{"formula": "first transition state (TS1) along the pathway by which HF breaks the Cd–S bond of Cd(OH)(H2O)2-SH (a cluster representing CdS) in water", "case": "3 further explicit waters, etchant at 1 mol/L, a path on which the metal first binds the new group; at this point: Cd-F forms", "xc": "ωB97M-V/SMD//B3LYP-D4", "Wiberg bond order (WBO) of the cadmium–sulfur bond to the leaving group": 0.41, "q_IAO(central Cd) [e]": 1.48, "IAO charge on the leaving S [e]": -0.81}